Within GFN1-xTB (tight binding), cubic ordered Al0.75In0.25P [P-43m, No. 215] is found to have a transverse speed of sound in a polycrystal of 3.190 km/s and an elastic Debye temperature of 375.6 K.
Within PBEsol, tetragonal ordered Al0.25In0.5Ga0.25N [P-42m, No. 111] is found to have a transverse speed of sound in a polycrystal of 3.532 km/s and an elastic Debye temperature of 498.9 K.
Within MACE-MPA-0 (machine-learned potential), orthorhombic Hf2ZrSnO8 [Immm, No. 71] is found to have a transverse speed of sound in a polycrystal of 3.514 km/s and an elastic Debye temperature of 498.2 K.
monoclinic ordered Al0.25In0.5Ga0.25P [Pm, No. 6] was studied in PET-MAD-S 1.6 (machine-learned potential), where its transverse speed of sound in a polycrystal equals 3.076 km/s and its elastic Debye temperature equals 358.9 K.
monoclinic ordered FeAl0.5Ga0.5F5 [C2/m, No. 12] was studied in SevenNet-0 (machine-learned potential), where its transverse speed of sound in a polycrystal equals 3.136 km/s and its elastic Debye temperature equals 446.9 K.
Within PET-OMat-S (machine-learned potential), monoclinic Ta3Nb3AsP5 [Cm, No. 8] is found to have a transverse speed of sound in a polycrystal of 3.473 km/s and an elastic Debye temperature of 453.4 K.
monoclinic Mg2Cd4Te5S [Cm, No. 8] was studied in PET-MAD-S 1.6 (machine-learned potential), where its transverse speed of sound in a polycrystal equals 1.718 km/s and its elastic Debye temperature equals 179.6 K.
Within MACE-MPA-0 (machine-learned potential), cubic ordered Ta0.75Nb0.25 [Fm-3m, No. 225] is found to have a transverse speed of sound in a polycrystal of 1.419 km/s and an elastic Debye temperature of 182.2 K. In the lab, Ta0.75Nb0.25 (alloy, Im-3m) shows a Debye temperature of 260 K.
orthorhombic Mg3CuAg4 [C222, No. 21] was studied in EAM (force field) (remark: doubtful: it relaxed to a cell whose proportions differ from the given one's by over 8%), where its transverse speed of sound in a polycrystal equals 1.749 km/s and its elastic Debye temperature equals 223.6 K.
Within MACE-MPA-0 (machine-learned potential), monoclinic LaYTa2O8 [P2, No. 3] is found to have a transverse speed of sound in a polycrystal of 2.789 km/s and an elastic Debye temperature of 390.3 K.
Within rigid-ion Morse (force field), Li2Al2SiGe3O12 [P1] is found to have a transverse speed of sound in a polycrystal of 3.604 km/s and an elastic Debye temperature of 545.3 K.
Sc3In4GaBAl3N12 [P3] was studied in PET-OMat-S (machine-learned potential), where its transverse speed of sound in a polycrystal equals 3.698 km/s and its elastic Debye temperature equals 524.9 K.
Within PET-MAD-S 1.6+D3(BJ) (machine-learned potential), cubic ordered Ba0.25Sr0.75F2 [Pm-3m, No. 221] is found to have a transverse speed of sound in a polycrystal of 2.776 km/s and an elastic Debye temperature of 359.0 K.
tetragonal Sc2AsPO8 [I-4m2, No. 119] was studied in PBE, where its transverse speed of sound in a polycrystal equals 4.203 km/s and its elastic Debye temperature equals 620.7 K.
cubic Ca3MgSe4 [Pm-3m, No. 221] was studied in r2SCAN, where its transverse speed of sound in a polycrystal equals 3.117 km/s and its elastic Debye temperature equals 351.5 K.
Ta3Nb3P2N4 [P1] was studied in PET-OMAD-S (machine-learned potential), where its transverse speed of sound in a polycrystal equals 3.533 km/s and its elastic Debye temperature equals 505.9 K.
monoclinic Cd5HgS3Te2Se [Pm, No. 6] was studied in PET-OMAD-S+D3(BJ) (machine-learned potential), where its transverse speed of sound in a polycrystal equals 1.534 km/s and its elastic Debye temperature equals 171.2 K.
Within PBEsol, hexagonal LaSc7 [P-6m2, No. 187] is found to have a transverse speed of sound in a polycrystal of 2.700 km/s and an elastic Debye temperature of 306.4 K.
Within PET-OMat-S (machine-learned potential), monoclinic ordered NiSi0.75Ge0.25 [Pm, No. 6] is found to have a transverse speed of sound in a polycrystal of 3.003 km/s and an elastic Debye temperature of 432.1 K.
Within PET-OMat-S (machine-learned potential), orthorhombic ordered HgSe0.125S0.125Te0.75 [Amm2, No. 38] is found to have a transverse speed of sound in a polycrystal of 1.362 km/s and an elastic Debye temperature of 139.4 K.
Hf2Ti2NbC3N2 [Imm2] was studied in SevenNet-0 (machine-learned potential), where its transverse speed of sound in a polycrystal equals 3.928 km/s and its elastic Debye temperature equals 582.9 K.
Ta2VC3 [Immm] was studied in PET-MAD-S 1.6 (machine-learned potential), where its transverse speed of sound in a polycrystal equals 3.653 km/s and its elastic Debye temperature equals 551.7 K.
Within PBE, tetragonal ordered Ta0.5Nb0.5PO5 [P4mm, No. 99] is found to have a transverse speed of sound in a polycrystal of 3.503 km/s and an elastic Debye temperature of 499.9 K.
monoclinic ordered Cs0.5Rb0.5TlBi2O4 [C2, No. 5] was studied in MACE-MPA-0 (machine-learned potential), where its transverse speed of sound in a polycrystal equals 0.951 km/s and its elastic Debye temperature equals 107.1 K.
Ca3Ag3AsP2 [P-6] was studied in SevenNet-0 (machine-learned potential), where its transverse speed of sound in a polycrystal equals 2.108 km/s and its elastic Debye temperature equals 256.5 K.
monoclinic Tl2ZnICl3 [P21, No. 4] was studied in PET-OMAD-S (machine-learned potential), where its transverse speed of sound in a polycrystal equals 0.808 km/s and its elastic Debye temperature equals 86.26 K.
rhombohedral Sc2YInO6 [R3, No. 146] was studied in PBEsol, where its transverse speed of sound in a polycrystal equals 3.634 km/s and its elastic Debye temperature equals 522.5 K.
Within PBE, TiSiO4 [Cmmm] is found to have a transverse speed of sound in a polycrystal of 5.910 km/s and an elastic Debye temperature of 926.3 K.
monoclinic ordered Mg0.125Cd0.875S0.5Te0.25Se0.25 [Pm, No. 6] was studied in PET-MAD-S 1.6+D3(BJ) (machine-learned potential), where its transverse speed of sound in a polycrystal equals 1.728 km/s and its elastic Debye temperature equals 191.7 K.
Within SevenNet-0 (machine-learned potential), monoclinic Fe2TeSO8F2 [C2, No. 5] (remark: not the ground state) is found to have a transverse speed of sound in a polycrystal of 2.754 km/s and an elastic Debye temperature of 381.1 K.
orthorhombic ordered Sn0.125Ge0.25Si0.625 [Amm2, No. 38] was studied in PBEsol, where its transverse speed of sound in a polycrystal equals 3.582 km/s and its elastic Debye temperature equals 420.2 K.
Within SevenNet-0+D3(BJ) (machine-learned potential), triclinic Ta5NbO15 [P1, No. 1] is found to have a transverse speed of sound in a polycrystal of 2.660 km/s and an elastic Debye temperature of 376.1 K.